| formula | case | theory | remark | lowest principal value of the elastic dipole (positive if it expands the crystal) (charge -1, Fermi level at the valence band top) [eV] | middle principal value of the elastic dipole (positive if it expands the crystal) (charge -1, Fermi level at the valence band top) [eV] | highest principal value of the elastic dipole (positive if it expands the crystal) (charge -1, Fermi level at the valence band top) [eV] |
|---|---|---|---|---|---|---|
| 4H-SiC | arsenic–magnesium defect pair (AsSi–MgSi), lowest-energy structure taken separately for each charge | HSE06 hybrid DFT | not checked against measurements | 12.8 | 13.2 | 15.2 |